First-principles data

We ran SevenNet-l3i5 (machine-learned potential) on HfGeW2O10 (space group Pmm2) (-3% biaxial strain in the (001) plane) and found that its volume is 12.6 Å³/atom.
We ran PBEsol on Ge-IV (under 4 GPa pressure) and found that its density of states within about 0.2 eV of the Fermi level is 0.192 states/eV per atom.
When Hf₂LaNaO₆ (space group Amm2, #38) is calculated with SevenNet-0 (machine-learned potential) (remark: without LO-TO splitting), the highest zone-center phonon frequency is 761 cm-1.
We ran PBE on CuH₂AsO₄ (space group Pna2₁, #33) (-1.5% [010] uniaxial strain) (remark: doubtful) and found that its lattice constant b is 8.065 Å.
When LaYBr3Cl3 (space group P-6) (+2.25% biaxial strain in the (0001) plane) is calculated with PBE, the strain normal to the (0001) plane is -2.055 %.
When ordered In₀.₂₅Ga₀.₂₅Sc₀.₅N (space group R3m, #160) (+1.5% isotropic strain within the (0001) plane) is calculated with PBE, the mean electron effective mass is 0.19 m_e.
When AlCo (space group P2₁3, #198) (+3% isotropic strain within the (111) plane) is calculated with PBE, the density of states within about 0.2 eV of the Fermi level is 0.855 states/eV per atom.
We ran HSEsol on an atomically thin sheet of SnSe₂ and found that its ionization energy is 6.64 eV.
When Pb₅Si₃ (space group R3m, #160) is calculated with PET-OMat-S (machine-learned potential), the lowest optical phonon at the zone centre (negative if imaginary) is -26.16 cm⁻¹.
We ran PBEsol on KNbH3 (space group Pm-3m) (+2% biaxial strain in the (111) plane, other dimensions held) and found that its energy relative to the unstrained cell is 3.695 meV/atom and its mean in-plane stress, positive in tension is 3.063 GPa.
We ran PBEsol on ScGaZnO4 (space group Imma) and found that its formation energy is -2.41 eV/atom.
When Al₂Ti₅C₃ MAX phase (-1% [0001] uniaxial strain) is calculated with PBE, the density of states within about 0.2 eV of the Fermi level is 0.314 states/eV per atom, the energy relative to the unstrained cell is 1.090 meV/atom and the uniaxial stress, positive in tension is -2.692 GPa.
We ran PBE+U on CaMnSiO5 (space group C2/c) and found that its lattice constant a is 6.577 Å, its lattice constant b is 8.668 Å, its lattice constant c is 6.998 Å and its β of the conventional cell is 114.7 °.
We ran HSE06@PBE on Pb2Bi2Se5 (space group P-3m1) (+2% biaxial strain in the (0001) plane) and found that its calculated band gap is 0.73 eV.
We ran PBE0 on TiSnBa₂O₆ (space group Amm2, #38) and found that its calculated band gap is 4.52 eV.
We ran LDA on SnO (space group Cmce, #64) and found that its hole mass (harmonic mean over directions) is 0.824 m_e.